Calculated properties

magnesium aluminate spinel (Fd-3m, No. 227) by HSE06+D3 (remark: of the electrons alone, at long wavelengths) -> refr. index 1.69, birefringence 0.000; vs experimental value: refractive index = 1.72 (cubic spinel, ceramic)
rock-salt strontium sulfide by optB88-vdW -> E_form -2.38 eV per atom; vs experimental value: formation enthalpy = -468.6 kJ/mol
V2GeC MAX phase by r2SCAN+rVV10 -> isotropic shear modulus 111 GPa, isotropic Young's modulus 281 GPa, isotropic Poisson's ratio 0.269, C11 308 GPa, C12 137 GPa, C13 154 GPa
cubic rubidium borohydride (F-43m, No. 216) by LAK -> lattice parameter along the a axis 6.878 Å